In on Al's site at the perfect basal screw dislocation in AlN (P63mc) (Burgers vector 1/3⟨11-20⟩, line along ⟨11-20⟩, core structure: shuffle set, in the middle of a six-membered ring, one defect per 12.4 Å of line) was studied in r2SCAN meta-GGA, where its nearest-neighbor distance of In at the dislocation core, charge state 0 equals 2.13 Å, its Löwdin atomic charge of In at the dislocation core (defect charge state 0) equals 1.01 e, its lowest-energy site to core center distance (q = 0) equals 1.3 Å and its excess Voronoi volume of its most stable site in the clean dislocation core, for charge state 0 equals 3.4 %.